DFT results

DFT (r2SCAN) predicts that an O atom (bonded to 2 In and 1 Ga; 2.62 Å from the defect) at interstitial H (charge -1; as H on metal; nearest metals In at 1.8 Å, Zn at 2.0 Å, In at 2.2 Å, In at 2.7 Å and Zn at 2.8 Å) in glassy InGaZnO4 (remark: not checked against measurements; a learned potential made the glass; usually not the lowest form at this charge; without the cell's charged background, about 0.2 eV higher per unit of positive charge; with the core hole its sign may differ) has an initial-state contribution to the O 1s binding energy shift from the average over O atoms in the defect-free film of -0.13 eV and an O 1s BE shift (initial state only, same atom, defective minus pristine) of -0.11 eV.
DFT (r2SCAN) predicts that an Al–Li defect pair (Al_{Zn}–Li_{Zn}) in wurtzite OZn (P63mc) (charge 0, atom: O with 1 Al at 1.76 Å, 2 Zn at 1.99 Å and 1 Li at 2.10 Å, 1.8 Å from the defect) has a ground-state q_Bader(O) of -1.47 e and a Bader charge difference Δq of O (defective minus pristine crystal) of -0.20 e.